Simulation summary

- Ga3AlN3P in Cm: PET-MAD-S 1.6 (machine-learned potential) Voigt–Reuss–Hill shear modulus 84.11 GPa, Hill-averaged Young's modulus 213.4 GPa, νH 0.268, Vickers hardness (empirical model) 12.70 GPa, aggregate compressional wave velocity VP 7.356 km s⁻¹, transverse acoustic velocity vT in polycrystalline form 4.139 km s⁻¹
- Cd2 Ge1 Li4 O8 Si1 in Pm, no. 6: MACE-MPA-0 (machine-learned potential) Voigt–Reuss–Hill shear modulus 38.23 GPa, Hill-averaged Young's modulus 98.85 GPa, highest Γ-point phonon frequency of the simulation cell 844.1 1/cm, Li2CdGeO4–Li2CdSiO4 mixing energy (Pmn21 endmembers as reference) 1.072 meV atom⁻¹